Simulation summary

Cd3HgZnSe5 (Cc); GGA-PBEsol; energy relative to the Cm order with 33% unlike pairs: -3.420 meV/atom
ordered SnS1.25Se0.75 (Cm, monoclinic), Cm order with 54% unlike pairs; r2SCAN+D3(BJ) (remark: doubtful: it includes the strain energy of another functional's geometry); energy relative to the Cm order with 33% unlike pairs: -3.840 meV/atom